First-principles data

compound  space group  case  theory  result
Ga2RuO5  P2/m, #10  -  r2SCAN meta-GGA  net spin moment 0.0 μB/atom
B-phase vanadium dioxide  -  -  r2SCAN+U  highest magnetic moment on any atom 1.05 μ_B; saturation magnetisation μ_0M_s 0.34 T; unsigned degree of spin polarisation at E_F 100 %; ferromagnetic stabilization energy relative to the lowest competing magnetic order 7 meV per magnetic atom
CoInF7  Imm2, #44  -  r2SCAN+U+rVV10  mass per unit volume 3.43 g/cc; ΔE vs. competing phases 42 meV/atom
Sr2Mo2O7  R3m, #160  j: 0.2, double counting: following, bands: r2scan, kelvin: 600  r2SCAN+DMFT at 600 K with J = 0.2 eV, paramagnetic  band gap of the paramagnetic state from DMFT 0.0 eV; effective mass enhancement from dynamical mean-field theory 1.46; Sommerfeld coefficient γ per formula unit from DMFT 46.1 mJ/(mol K²); largest long-time local moment (z component, paramagnetic DMFT) 0.50 μ_B; largest DMFT instantaneous on-site magnetic moment (z component) 1.58 μ_B